Computed values

compound  symmetry  functional  remark  result
MoCoSi  F-43m  GGA-PBEsol  -  density of states within about 0.2 eV of the Fermi level 1.331 states/eV per atom; mean Fermi velocity 1.855 10⁵ m/s; shear modulus (Hill average) 89.86 GPa; Young's modulus (Hill average) 237.7 GPa; elastic constant C11 342.6 GPa; elastic constant C12 163.8 GPa
ordered In₀.₅Al₀.₅P  P-4m2, no. 115  PW91  without LO-TO splitting  highest zone-center phonon 407 cm⁻¹